compound; symmetry; method; Re(ε) at 633 nm; optical dielectric constant (imaginary part, 633 nm)
zinc tin arsenide; R3m, #160; r²SCAN+rVV10; 12; 8.1
MgAg2In; P63/mmc, #194; r2SCAN; -12; 29
Y2Pt9Sb; P4/mmm; r2SCAN; 14; 24
Y8BiSb3Te4; R-3m, #166; r²SCAN+rVV10; 7.4; 4.6